Simulation summary

- trigonal SnHf<sub>2</sub>Sr<sub>3</sub>O<sub>9</sub> (No. 164), (0001) plane strained biaxially by +1.6%, remaining dimensions unchanged: GGA-PBEsol E(ε) − E(0) 7.927 meV per atom, mean biaxial stress (tension positive) 5.905 GPa
- tetragonal ordered Mg<sub>0.5</sub>Cd<sub>0.25</sub>Zn<sub>0.25</sub>O (No. 123): GGA-PBE (remark: without LO-TO splitting) highest optical phonon frequency at Γ 543 cm⁻¹
- delafossite AlCuO<sub>2</sub> (No. 166): GGA-PBEsol CBM effective mass 0.68 m_0
- trigonal Pt<sub>3</sub>V<sub>2</sub>SSe<sub>9</sub> (No. 156), shear strain of +2.25% between the [0001] and [1-100] directions: PBE+D3(BJ) ⟨d<sub>NN</sub>⟩ 2.498 Å, minimum first-shell distance around Pt 2.496 Å, maximum distance from Pt to its first-shell neighbors 2.506 Å
- monoclinic GaAuCl<sub>4</sub> (No. 12): PBE+D3(BJ) ⟨d<sub>NN</sub>⟩ (Ga site, 6-fold coordination) 2.410 Å
- rhombohedral ordered Cd<sub>0.2</sub>Zn<sub>0.8</sub>S (No. 160): GGA-PBEsol CBM effective mass 0.16 m_0
- orthorhombic NaGeNO (No. 29): GGA-PBEsol (remark: doubtful) minimum first-shell distance around Ge 1.751 Å
- InB7N8 (Cmm2), at 4 GPa: GFN1-xTB (tight binding) CBM effective mass 1.10 m_0
- fluorite-type CoSi<sub>2</sub>, -2% equibiaxial strain in (001): GFN1-xTB (tight binding) (remark: without LO-TO splitting) highest optical phonon frequency at Γ 353 cm⁻¹
- cubic WZn<sub>6</sub>O<sub>8</sub> (No. 225): PBE+U (remark: doubtful) polycrystalline longitudinal elastic wave velocity v<sub>l</sub> 5.005 km/s, transverse sound velocity v<sub>t</sub> of the polycrystalline aggregate 2.484 km/s, Θ<sub>D</sub> (elastic) 368.7 K
- monoclinic WNbTaSi<sub>6</sub> (No. 3): PET-OMat-S (machine-learned potential) heat of formation -0.43 eV/atom
- tetragonal ordered SnS<sub>0.5</sub>Se<sub>0.5</sub> (No. 123): GGA-PBEsol V/N 25.7 Å³/atom
- hexagonal ordered Ge<sub>0.5</sub>Si<sub>0.5</sub>C (No. 187), +1% [0001] uniaxial strain: PBEsol+D3(BJ)-ATM CBM effective mass 0.36 m_0
- NiAs-type MoN (No. 194), (0001) plane strained biaxially by +1.5%, remaining dimensions unchanged: PET-OMat-S (machine-learned potential) E(ε) − E(0) 9.800 meV per atom, mean biaxial stress (tension positive) 10.02 GPa
- rhombohedral ordered In<sub>0.75</sub>Ga<sub>0.25</sub>As<sub>0.5</sub>Sb<sub>0.5</sub> (No. 160): DFT-LDA heat of formation -0.14 eV/atom
- tetragonal Nb<sub>2</sub>PbSrO<sub>6</sub> (No. 123), +2% equibiaxial strain in (001): GGA-PBE V/N 13.9 Å³/atom